First-principles data

With v2-sregTM, we obtain for the (110) Ru2GeSn surface (space group P4/mmm) (slab thickness = 8.7 Å) a work function of 4.69 eV.
With HISS, we obtain for Ga4NP2As (space group Pmm2) a theoretical widest DOS gap near the Fermi level EF of 1.351 eV and a theoretical HOMO-LUMO energy gap ΔEHL of 1.351 eV.
Calculations on the (110) V8Au surface (space group I4/mmm) (slab thickness = 12.5 Å) with DFT (PBEsol) yield a surface energy σ of 3.28 J m-2.
With hybrid DFT (HSE06), we obtain for Rh substituting for Si in orthorhombic SiS2 (space group Ibam) (6.25% Rh) (remark: doubtful) a theoretical widest DOS gap near the Fermi level EF of 1.393 eV.
With hybrid DFT (HSE06), we obtain for the (100) BaCaPt surface (space group P4/nmm) (slab thickness = 7.1 Å) a work function of 2.58 eV.
Calculations on RhPtNiAl3 (space group P4mm) with DFT (r2SCAN) yield a near-Fermi-level density of states (DOS, window half-width ≈ 0.4 eV) of 0.375 states/eV per atom.
With r²SCAN+D3(BJ), we obtain for the (101) Ir5ZnAl4 surface (space group P4/mmm) (slab thickness = 11.7 Å) a surface energy σ of 3.46 J m-2.
With DFT (r2SCAN), we obtain for a (100)-oriented film of Sc5SbSe5 (thickness t ≈ 12 Å (ordered-cell indices), In substitution at the outermost Sc sites) a theoretical bandgap of 0.00 eV.
Calculations on a free-standing 2D crystal of In2S3 (space group Pbam) (2-layer slab) with rVV10 yield an electron affinity of 5.09 eV.
With DFT (r2SCAN), we obtain for the (110) HfTiFeIr surface (space group F-43m) (slab thickness = 8.8 Å) (remark: doubtful) a work function of 4.27 eV.
Calculations on Sr2TiMnSe6 (space group P-3m1) with DFT (PBEsol) yield a total magnetic moment per atom of 0.28 μ_B/atom.
Calculations on the point defect Pd_Ru (14-fold site) in Ru2PtNiAl4 (space group P4mm) (1 of 8 replaced) with DFT (r2SCAN) (remark: doubtful) yield a near-Fermi-level density of states (DOS, window half-width ≈ 0.4 eV) of 0.342 states/eV per atom.
With r²SCAN+SOC, we obtain for the point defect Ba_Sr in Sr3Rh2Zn (space group R-3c) (1 of 12 replaced) a near-Fermi-level density of states (DOS, window half-width ≈ 0.4 eV) of 0.434 states/eV per atom.
Calculations on Cs substituting for K in KNbO3 (space group P4mm) (1 in 8) with TM yield a theoretical widest DOS gap near the Fermi level EF of 1.650 eV and a theoretical HOMO-LUMO energy gap ΔEHL of 1.650 eV.
With DFT (r2SCAN), we obtain for the point defect Sn_Nb in TiNb2Mo (space group Fm-3m) (1 of 32 replaced) a near-Fermi-level density of states (DOS, window half-width ≈ 0.4 eV) of 1.296 states/eV per atom.
Calculations on 2H-WTe2 (space group P63/mmc) with r²SCAN+rVV10 yield a lattice constant a of 3.539 angstrom, a cell length c of 14.21 angstrom, a D_calc of 9.460 g cm⁻³, a mean NN distance of 2.723 angstrom and an average distance from Te to its 3 nearest neighbors of 2.723 angstrom. Experimentally, WTe2 (Pmn21) has a density of 9.43 g/cm³.
With DFT-LDA, we obtain for TaV4Mo5 (space group P4/mmm) (remark: doubtful: it includes the strain energy of another functional's geometry) a formation energy from the elements of -0.11 eV atom⁻¹.
Calculations on Sc3RuCoGa4 (space group P-6) with DFT (r2SCAN) yield a formation energy from the elements of -0.63 eV atom⁻¹.
With DFT (PBEsol), we obtain for the point defect Co_Cd in chalcopyrite CdGeP2 (space group I-42d) (1 of 10 replaced) a total magnetization of the cell of 2.926 μB and a highest spin moment of any atom of 1.596 μB.
Calculations on the (100) CdHg4STe4 surface (space group Imm2) (slab thickness = 9.0 Å) with TASK yield an electron affinity of 3.86 eV.
Calculations on Ti6Cr2C3N5 (space group P1) with DFT (r2SCAN) yield a lattice constant a of 3.004 angstrom, a b-axis length of 6.699 angstrom and a cell length c of 7.921 angstrom.
Calculations on MgZn2N2 (space group P-3m1) with PET-OMat-S (machine-learned potential) yield a volume of 11.2 Å³/atom.
Calculations on the (10-10) Ta2PdAl3 surface (space group P63/mmc) (slab thickness = 8.9 Å) with HISS (remark: doubtful: it includes the strain energy of another functional's geometry) yield a surface energy σ of 2.38 J m-2.
Calculations on the neutral point defect v_Mo (next to 5 S and 1 Se) in NbMo3S7Se (space group Cm) (24-atom supercell, elemental reference states) with DFT-LDA (remark: doubtful: it includes the strain energy of another functional's geometry) yield an E_f of 6.17 eV.